First-principles data

When LiNb3O8 (Cm) is calculated with r²SCAN (remark: doubtful), the average electron effective mass is 3.18 m_e.

We ran r²SCAN on TlGaF4 (#123) and found that its average electron effective mass is 0.56 m_e.